DFT results

double perovskite Ba2ZnMoO6, interstitial hydrogen atom, at the defect's most favorable μ limit | r²SCAN with HSE06 band edges (remark: further charges may be stable) | defect formation energy ΔH_D,q (q = +1, E_F = E_V) -1.73 eV | defect formation energy ΔH_D,q (q = 0, E_F = E_V) 1.24 eV
wurtzite GaN (P63mc), Ge on Ga's site next to a vacancy of Ga | DFT-HSE06 | binding energy E_b (E_F at the VBM, > 0 is attractive) -0.35 eV | binding energy E_b (E_F at midgap, > 0 is attractive) 0.95 eV | binding energy E_b (E_F at the CBM, > 0 is attractive) 1.50 eV | binding energy E_b (neutral pair from neutral constituents, > 0 is attractive) 2.60 eV
CuMg2AlSe4 (I-42m), (110) surface, ending in Mg2Se2 over CuAlSe2, from the bulk band edges | DFT-HSE06 | valence band maximum below the vacuum level 6.2 eV
Cu2 Mg1 Sn1 Te4 (#82), (103) facet, top layer Sn, then Te | r²SCAN+rVV10 | E_vac − E_F 4.9 eV
Pb1 Pd1 Yb1 (#189), (11-21) facet, top layer half a plane of Pd, then Pb and, on the other side, top layer half a plane of Pd, then 2 Pd | DFT-r2SCAN | average surface energy of the two slab faces 0.88 J/m² | mean tensile surface stress averaged over in-plane directions 1.0 N/m
O4 Se3 Sr4 (#6), oxygen monovacancy, 1a site at x = 0.88, y = 0, z = 0.59, growth conditions giving the lowest defect formation energy | r²SCAN with HSE06 band edges (remark: further charges may be stable) | defect formation energy ΔH_D,q (q = +2, E_F = E_V) 0.34 eV | defect formation energy ΔH_D,q (q = +1, E_F = E_V) 0.24 eV | defect formation energy ΔH_D,q (q = 0, E_F = E_V) 0.71 eV | defect formation energy ΔH_D,q (q = -1, E_F = E_V) 2.83 eV | defect formation energy ΔH_D,q (q = -2, E_F = E_V) 4.76 eV | defect formation energy ΔH_D,q (q = -3, E_F = E_V) 7.05 eV
tricadmium silicate (Cd3SiO5) (#129), phosphorus incorporated on the silicon sublattice, at the defect's most favorable μ limit | r²SCAN with HSE06 band edges (remark: Its formation energy is below zero at every Fermi level, so either the crystal takes up this defect in bulk, or a competing phase that would limit it isn't listed) | formation energy (E_F = E_g/2) -1.44 eV
Hf2 O5 Se2 Y2 (#139), magnesium incorporated on the yttrium sublattice | DD-RSH-CAM (remark: further charges may be stable) | (0/-) defect level above the top of the valence band 0.04 eV | (0/-) defect level below the bottom of the conduction band 3.57 eV